{"formula": "tetragonal (P42/nmc) phase of Hf0.5Zr0.5O2 doped with In on 18.8% of cation sites, with 4.69% of the O sites vacant for charge compensation", "case": "relaxed lattice parameters and positions (zero stress), one Hf13Zr13In6O61 SQS, no configurational averaging", "xc": "r2SCAN+rVV10", "remark": "the tetragonal cell is distorted, and is tetragonal only on average; nearer to cubic than to tetragonal", "mean Born effective charge on In atoms [e]": 3.57, "mean Born effective charge on Hf atoms [e]": 5.20, "mean Born effective charge on Zr atoms [e]": 5.31, "mean Born effective charge on O atoms [e]": -2.59}